Simulation summary

Crystal  Symmetry  Case  measured  Theory  Result
Cu3Au-type Cu₃Pt  -  -  a = 3.682 Å (ordered Cu3Au type)  DFT-PBEsol  density ρ 12.97 g cm⁻³; mean distance to the closest neighbouring atom 2.594 angstrom; lattice parameter along the a axis 3.669 angstrom; average distance from Pt to its 12 nearest neighbors 2.594 angstrom; average distance from Cu to its 12 nearest neighbors 2.594 angstrom
rock-salt NaBr  Fm-3m  +1% uniaxial strain along [001]  unstrained NaBr (cubic, Fm-3m): density 3.2 g/cm³ (298 K)  DFT-r2SCAN  density ρ 3.253 g cm⁻³; mean distance to the closest neighbouring atom 2.961 angstrom; minimum first-shell distance around Na 2.961 angstrom; maximum first-shell Na–neighbour separation r_max 2.996 angstrom; average lateral strain -0.180 %
rock salt tin telluride  Fm3̄m, cubic  -  density 6.48 g/cm³, a = 6.3 Å (rock salt)  DFT-PBEsol  density ρ 6.586 g cm⁻³; mean distance to the closest neighbouring atom 3.143 angstrom; lattice parameter along the a axis 6.286 angstrom; average distance from the Sn site to its 6 nearest neighbors 3.143 angstrom
Ni₃Pb  Pm3̄m, cubic  -  -  DFT-PBEsol  density ρ 12.07 g cm⁻³; mean distance to the closest neighbouring atom 2.651 angstrom; lattice parameter along the a axis 3.750 angstrom; average distance from the Pb site to its 12 nearest neighbors 2.651 angstrom
rock-salt BaTe  Fm-3m  +0.75% uniaxial strain along [001]  unstrained BaTe (Fm-3m): density 5.13 g/cm³ (298 K)  DFT-PBEsol  density ρ 5.226 g cm⁻³; mean distance to the closest neighbouring atom 3.469 angstrom; minimum first-shell distance around Ba 3.469 angstrom; maximum first-shell Ba–neighbour separation r_max 3.498 angstrom; average lateral strain -0.076 %
CaZn5  P6/mmm  -  a = 5.42 Å (hP6)  DFT-PBEsol  density ρ 6.076 g cm⁻³; mean distance to the closest neighbouring atom 2.653 angstrom; lattice parameter along the a axis 5.288 angstrom; cell parameter along the c axis 4.142 angstrom; first-shell ⟨d⟩ at the Zn site 2.596 angstrom
geversite (platinum diantimonide)  -  -  density 10.91 g/cm³ (geversite, pyrite type), a = 6.428 Å  DFT-PBEsol  density ρ 10.81 g cm⁻³; mean distance to the closest neighbouring atom 2.676 angstrom; lattice parameter along the a axis 6.459 angstrom; average distance from the Pt site to its 6 nearest neighbors 2.676 angstrom
Al₂SbP  P4̄m2, tetragonal  -  -  DFT-PBEsol  density ρ 3.510 g cm⁻³; mean distance to the closest neighbouring atom 2.470 angstrom; average distance from Sb to its 4 nearest neighbors 2.611 angstrom; average distance from P to its 4 nearest neighbors 2.423 angstrom